DFT results

a-HfO2 with an OH site density of 6.7 sites/nm², reaction O-H* + Hf(MeCp)2Me2 → O-Hf(MeCp)2Me* + CH4 (Hf(MeCp)2Me2 = dimethylbis(methylcyclopentadienyl)hafnium) at a full inhibitor layer of acetylacetone (enol) (bound by Hacac + OH* → C5H7O2* + H2O; 3.3 per nm²), less one molecule per cell,, at a gas pressure of 10 Pa, in a 1.19 nm² simulation cell by transition-state theory on r2SCAN+rVV10 (remark: not checked against measurements; a surface atom is drawn up, over an unknown barrier; an unconfirmed saddle; one patch of a glass that a learned potential made; with estimated vibrations) => log10 of the net rate per site in s⁻¹ at 150 °C, for this reaction in the absence of competing ones -17.3, log10 of the net rate per site in s⁻¹ at 250 °C, for this reaction in the absence of competing ones -14.6, log10 of the net rate per site in s⁻¹ at 350 °C, for this reaction in the absence of competing ones -12.8
amorphous SiO2 with 4.1 OH per nm², reaction O-H* + RuCpEt(CO)2 → O-RuEt(CO)2* + CpH (RuCpEt(CO)2 = dicarbonyl(cyclopentadienyl)(ethyl)ruthenium) at a full inhibitor layer of acetic acid (bound by AcOH + OH* → C2H3O2* + H2O; 3.4 per nm²), 1.45 nm² cell, gas at 10 Pa by transition-state theory on HSE06-D3(BJ)//r2SCAN+rVV10 (remark: not checked against measurements; one patch of a glass that a learned potential made; the slab has a lower form; with estimated vibrations) => log10 of the net rate per site in s⁻¹ at 150 °C, for this reaction in the absence of competing ones -24.3, log10 of the net rate per site in s⁻¹ at 250 °C, for this reaction in the absence of competing ones -20.0, log10 of the net rate per site in s⁻¹ at 350 °C, for this reaction in the absence of competing ones -17.1